DFT results

Crystal, Symmetry, Method, Result
BiClF₁₀S₂Sr₆, #107, HSE06 with spin-orbit coupling, "conduction-band-edge spin splitting calculated with HSE06 76 meV; linear-in-k spin-splitting parameter of the conduction band edge from HSE06 1.86 eV Å; Rashba character of the spin texture around the conduction band minimum in HSE06 16 %; proportion of conduction band edge spin polarization along one axis, HSE06 hybrid functional 87 %; overall single-axis fraction of the CBM spin texture (HSE06) 50 %; valence-band-edge valley splitting calculated with HSE06 0.000 meV"
Bi₂GeO₅, #36, HSE06 with spin-orbit coupling, "conduction-band-edge spin splitting calculated with HSE06 52 meV; linear-in-k spin-splitting parameter of the conduction band edge from HSE06 0.28 eV Å; Rashba character of the spin texture around the conduction band minimum in HSE06 3 %; proportion of conduction band edge spin polarization along one axis, HSE06 hybrid functional 68 %; overall single-axis fraction of the CBM spin texture (HSE06) 60 %; valence-band-edge valley splitting calculated with HSE06 0.000 meV"
PbGeTeSe, Pmn21, HSE06 with spin-orbit coupling, conduction-band-edge spin splitting calculated with HSE06 2 meV; HSE06 band-gap energy (SOC included) 0.76 eV; valence-band-edge spin splitting calculated with HSE06 60 meV; difference between the minimum direct gap and the fundamental gap (HSE06+SOC) 0.12 eV; valence-band-edge valley splitting calculated with HSE06 0.000 meV
O₃PbPo, #9, HSE06 with spin-orbit coupling, conduction-band-edge spin splitting calculated with HSE06 1902 meV; valence-band-edge valley splitting calculated with HSE06 0.000 meV; difference between the minimum direct gap and the fundamental gap (HSE06+SOC) 0.29 eV
CaWON2, P32, HSE06 with spin-orbit coupling, "conduction-band-edge spin splitting calculated with HSE06 83 meV; linear-in-k spin-splitting parameter of the conduction band edge from HSE06 0.29 eV Å; Rashba character of the spin texture around the conduction band minimum in HSE06 0.00 %; proportion of conduction band edge spin polarization along one axis, HSE06 hybrid functional 100 %; overall single-axis fraction of the CBM spin texture (HSE06) 100 %; valence-band-edge valley splitting calculated with HSE06 0.000 meV"
GaH2P3O10·2H2O, P2/c, HSE06 with spin-orbit coupling, conduction-band-edge spin splitting calculated with HSE06 0.000 meV; HSE06 band-gap energy (SOC included) 7.50 eV; valence-band-edge spin splitting calculated with HSE06 0.000 meV; HSE06 linear spin-splitting constant α_VBM 0.00 eV Å; linear-in-k spin-splitting parameter of the conduction band edge from HSE06 0.00 eV Å; difference between the minimum direct gap and the fundamental gap (HSE06+SOC) 0.00 eV
4H-SnS2, P63mc, HSE06 with spin-orbit coupling, conduction-band-edge spin splitting calculated with HSE06 0.000 meV; linear-in-k spin-splitting parameter of the conduction band edge from HSE06 0.02 eV Å
Ga16W2O24Se3S, Pm, HSE06 with spin-orbit coupling, conduction-band-edge spin splitting calculated with HSE06 196 meV; HSE06 band-gap energy (SOC included) 1.79 eV; valence-band-edge spin splitting calculated with HSE06 522 meV; valence-band-edge valley splitting calculated with HSE06 522 meV
Ba₂NSbSn, #160, HSE06 with spin-orbit coupling, conduction-band-edge spin splitting calculated with HSE06 8 meV; HSE06 band-gap energy (SOC included) 1.15 eV; valence-band-edge spin splitting calculated with HSE06 0.000 meV; HSE06 linear spin-splitting constant α_VBM 0.00 eV Å; difference between the minimum direct gap and the fundamental gap (HSE06+SOC) 0.39 eV; valence-band-edge valley splitting calculated with HSE06 0.000 meV
osmium aluminum phosphide (OsAlP), #41, HSE06 with spin-orbit coupling, "conduction-band-edge spin splitting calculated with HSE06 4 meV; linear-in-k spin-splitting parameter of the conduction band edge from HSE06 0.24 eV Å; Rashba character of the spin texture around the conduction band minimum in HSE06 13 %; proportion of conduction band edge spin polarization along one axis, HSE06 hybrid functional 84 %; overall single-axis fraction of the CBM spin texture (HSE06) 83 %; valence-band-edge valley splitting calculated with HSE06 0.000 meV"
dithallium oxide (Tl₂O), #186, HSE06 with spin-orbit coupling, conduction-band-edge spin splitting calculated with HSE06 0.000 meV; HSE06 band-gap energy (SOC included) 1.06 eV; valence-band-edge spin splitting calculated with HSE06 8 meV; linear-in-k spin-splitting parameter of the conduction band edge from HSE06 0.00 eV Å; difference between the minimum direct gap and the fundamental gap (HSE06+SOC) 0.09 eV; valence-band-edge valley splitting calculated with HSE06 0.000 meV
K2SrHgSbAs, Pmc21, HSE06 with spin-orbit coupling, "conduction-band-edge spin splitting calculated with HSE06 14 meV; HSE06 conduction-band-edge Rashba constant 0.92 eV Å; proportion of conduction band edge spin polarization along one axis, HSE06 hybrid functional 89 %; overall single-axis fraction of the CBM spin texture (HSE06) 89 %"